Computed values

crystal  space group  case  method  remark  result
monoclinic Sb$_3$Te$_2$Se$_2$  No. 12  -  revTPSS  doubtful: it includes the strain energy of another functional's geometry  heat of formation -0.13 eV/atom
triclinic V$_2$Ti$_2$O$_7$  No. 2  -  DFT-PBEsol  -  heat of formation -2.69 eV/atom
Y4AlCl5  C2/m  (010) surface, 3.7 Å film  DFT-HSE06  -  computed minimum direct band gap 0.577 eV
cubic TiCo  No. 221  Li$_{\mathrm{Co}}$, 1 out of 16  PET-OMat-S (machine-learned potential)  -  substitution energy 1.14 eV
trigonal ErY11O18  P31m  -  MS-PBEl  -  maximum local spin moment 2.887 μ_B
Sr2OTe  Cmcm  -  DFT-HSE06  -  unit-cell edge length a 4.256 angstrom; unit cell dimension b 14.79 angstrom; c-axis lattice parameter 7.234 angstrom; crystal density 4.651 g cm⁻³; mean nearest-neighbor separation 2.654 angstrom; shortest interatomic contact 2.396 angstrom
orthorhombic WPd$_2$ (100) surface  No. 71  4.1 Å thick layer  DFT (LDA)  doubtful  average DOS within approximately ±0.2 eV of the Fermi level 1.174 states/eV per atom
WS2O  P4/mmm  -  DFT-r2SCAN  -  volume per atom 20.8 A^3/atom